DFT results

## InGaZnO<sub>4</sub> in the amorphous phase, Ga atom (neighbours O at 1.81, 1.81 and 1.86 Å; nearest metal Ga at 3.16 Å; 1.88 Å from the defect) with the most spin in its sphere at an O vacancy (charge +1; the missing O was bonded to 2 In and 1 Ga; nearest metals In at 1.7 Å, Ga at 1.9 Å, In at 2.3 Å, Ga at 3.7 Å and Ga at 3.7 Å)
HSE06 on r2SCAN geometries results
remark: a learned potential made the glass; this form is never the stable one in HSE06
s-like net spin within the atom's PAW radius: 0.044 electrons
p component of the local spin magnetization in the PAW sphere: 0.067 electrons
atomic d spin population ρ<sub>d</sub> within the PAW radius: 0.014 electrons

## densified amorphous SiO<sub>2</sub> network, one Ne atom, at one cell's limiting aperture, a ring window of 10 Si and 10 O atoms, centered 1.84 Å from the closest atom of the undeformed glass, nearest contact Ne–O 2.28 Å
r2SCAN+rVV10 results
remark: not checked against measurements; the glass is a bond-switching model
permeation activation energy E<sub>P</sub> (maximum along the most favorable pathway through the glass, measured from the free gas): 0.77 eV
diffusion activation energy E<sub>D</sub> (maximum along the most favourable pathway through the glass, measured from the most stable site): 0.91 eV
ΔZPE (permeation barrier): 0.03 eV